DFT results

When a sheet of Zr2SSe3 (Cm) (2 layers) is calculated with revTPSS, the orientationally averaged effective hole mass (harmonic average) is 0.199 m_e.
We ran GGA-PBE on Li₂MgC₂O₆ (P1̄) (remark: doubtful) and found that its orientationally averaged effective hole mass (harmonic average) is 3.917 m_e.
When WMo3Te6S2 (Pm) is calculated with r²SCAN, the orientationally averaged effective hole mass (harmonic average) is 1.611 m_e.
When Hf₃S₅Se (R3) is calculated with PBE+D3(BJ), the orientationally averaged effective hole mass (harmonic average) is 0.623 m_e, the VRH shear modulus G is 27.99 GPa, the modulus of elasticity (Hill average) is 67.75 GPa, the elastic tensor component C11 is 140.9 GPa and the elastic tensor component C12 is 26.21 GPa.
When FeAlGaF9 (P3m1) is calculated with GGA-PBE (remark: doubtful), the orientationally averaged effective hole mass (harmonic average) is 2.071 m_e.
When a sheet of Mo₂TeSSe₂ is calculated with r²SCAN, the orientationally averaged effective hole mass (harmonic average) is 0.616 m_e and the mixing energy relative to isostructural MoSSe and MoTeSe sheets is 1.887 meV atom⁻¹.
We ran LDA on Ti₂N₂O (Cc) and found that its orientationally averaged effective hole mass (harmonic average) is 1.061 m_e.
When Ba2Sr2Zr2SnPbO12 (P-4m2) is calculated with GGA-PBEsol (remark: doubtful), the orientationally averaged effective hole mass (harmonic average) is 1.162 m_e.
When CsAlS₂ (C2/c) is calculated with r²SCAN, the orientationally averaged effective hole mass (harmonic average) is 1.917 m_e, the VRH shear modulus G is 8.68 GPa, the modulus of elasticity (Hill average) is 22.33 GPa, the isotropic Poisson ratio (VRH) is 0.287, the longitudinal sound velocity vl (polycrystalline) is 3.124 km s⁻¹ and the shear sound speed (polycrystalline) is 1.708 km s⁻¹.
When GeBi₂Te₄ (R3m) is calculated with rev-vdW-DF2 (remark: doubtful: the gap is so narrow that the bands may be inverted), the orientationally averaged effective hole mass (harmonic average) is 0.218 m_e.
When Mg2HfSiAs4 (I-4) is calculated with TASK, the orientationally averaged effective hole mass (harmonic average) is 1.355 m_e.
We ran LDA on rhombohedral GeSe (R3m) (remark: doubtful) and found that its orientationally averaged effective hole mass (harmonic average) is 0.227 m_e.
We ran rSCAN on Ga₄As₃Sb (Pmm2) and found that its orientationally averaged effective hole mass (harmonic average) is 0.089 m_e.
We ran GGA-PBE on anti-Ruddlesden-Popper Ca4Sb2O (I4/mmm) and found that its orientationally averaged effective hole mass (harmonic average) is 0.253 m_e.
When Zr₂SnGeSi₂N₈ (Pm) is calculated with GGA-PBEsol (remark: doubtful), the orientationally averaged effective hole mass (harmonic average) is 1.464 m_e.
We ran GGA-PBEsol on NaLiTaNbS6 (R3) (remark: doubtful) and found that its orientationally averaged effective hole mass (harmonic average) is 0.750 m_e.
When a sheet of 3R-MoSe₂ (layer count 3) is calculated with TPSS, the orientationally averaged effective hole mass (harmonic average) is 0.934 m_e.
When a sheet of ScGeBiTe₄ (R3m) (1L nanosheet) is calculated with r²SCAN, the orientationally averaged effective hole mass (harmonic average) is 0.393 m_e.
When Ga₄YInAl₄N₁₀ (Pm) is calculated with r²SCAN (remark: doubtful), the orientationally averaged effective hole mass (harmonic average) is 0.824 m_e.
We ran GGA-PBE on YNbO₄ (P2/c) and found that its orientationally averaged effective hole mass (harmonic average) is 1.775 m_e.
When Ge₂Sn₃SiN₈ (C2) is calculated with LDA (remark: doubtful), the orientationally averaged effective hole mass (harmonic average) is 1.427 m_e.
We ran GGA-PBEsol on AlScO₃ (R32) (remark: doubtful) and found that its orientationally averaged effective hole mass (harmonic average) is 1.742 m_e.
We ran LDA on SnWO₅ (Pmc2₁) (remark: doubtful) and found that its orientationally averaged effective hole mass (harmonic average) is 2.637 m_e.
When WSSe (P3̄m1) is calculated with LDA (VWN), the orientationally averaged effective hole mass (harmonic average) is 0.764 m_e.